Computed values

r2SCAN+D4 run on AgBiSCl2 in Cmcm finished: formation enthalpy = -0.80 eV per atom
rev-vdW-DF2 run on PdBr4 in P2/c, No. 13 finished: formation enthalpy = -0.21 eV per atom
r²SCAN run on ScTiGe in I4/mmm, No. 139 finished: formation enthalpy = -0.78 eV per atom
r2SCAN+rVV10 run on LiBiOS in P4/nmm, No. 129 finished: density = 6.10 g cm⁻³, E_compound − E_competing phases = 45 meV/atom, atomisation energy per atom = 3.77 eV per atom
PBE run on K2LaO2 in P-3m1, No. 164 finished: cell volume per atom = 25.6 A^3/atom
HSE06 run on KZn(BH4)3 in R3, No. 146 finished: computed Eg^dir = 7.47 eV
r²SCAN run on KNaV2O6 in R-3, No. 148 finished: static k value = 19.2
anisotropic Eliashberg theory in r2SCAN run on Ra3Au2 in P4/mbm, No. 127 finished: anisotropic Eliashberg Tc (r2SCAN) = 0.0 K
r²SCAN run on Na5H(OH)4 in Cm finished: cell volume per atom = 10.4 A^3/atom
r²SCAN run on ZnHfF6 in R-3, No. 148 finished: r2SCAN electronic dielectric constant = 2.20
PBE run on Ti3Si in Pm-3m, No. 221 finished: cell volume per atom = 15.7 A^3/atom
r2SCAN+rVV10, averaged at 300 K run on CaLu2Po4 in P2/m, No. 10 finished: mean hole effective mass mh* = 0.35 m0